Formula, Space group, System, Theory, Result, expt.
beta-silicon nitride, P63/m, "(0001) surface, 7.3-Å-thick slab", PBEsol, VBM depth below vacuum 5.82 eV, -
yttrium orthoaluminate, R-3c, -, LAK, ΔEf -3.64 eV/atom, "YAlO3 (perovskite, Pnma): formation enthalpy -1813.4 kJ/mol (298 K)"